r²SCAN gives monoclinic Li4BeF6 (lithium beryllium fluoride) (No. 9) a modulus of rigidity (G) of 20 GPa and a Young's modulus of 52 GPa. r²SCAN predicts that rhombohedral Sr2Ca(PO4)2 (No. 166) has a net magnetic moment μ of 0.0 Bohr magnetons per atom. r²SCAN predicts that tetragonal intermetallic Zr2ReIn (No. 123) has a ΔEf of -0.4 eV/atom. r²SCAN gives cubic intermetallic La3Cu3Bi4 (No. 220) a mass density of 9.36 g/cm^3, a decomposition energy (negative if stable) of 23 meV atom⁻¹ and a crystal binding energy relative to isolated atoms of 4.02 eV/atom.